Formula; System; Theory; Remark; log10 of the uptake selectivity for W(110) over Si3N4 (ratio of rates) at 150 °C; log10 of the uptake selectivity for W(110) over Si3N4 (ratio of rates) at 250 °C; log10 of the uptake selectivity for W(110) over Si3N4 (ratio of rates) at 350 °C
adsorbate-free W(110) against non-crystalline Si3N4 with 4.3 NH2 and 4.3 NH per square nanometre; "initial uptake of (cyclopentadienyl)trimethoxohafnium after the inhibitor (dimethylamino)trimethylsilane (100 Pa; a full layer wherever it stays), precursor at 10 Pa"; transition-state theory on rev-vdW-DF2//r2SCAN+rVV10 (no better than guessing on published processes); "this method missed its lab check on sticking probabilities; first steps on ideal surfaces, not a film's selectivity; one patch of a glass that a learned potential made; the slab has a lower form; this approach missed its lab check on selectivity; uptake on W(110) is rough"; -9.9; -8.6; -7.6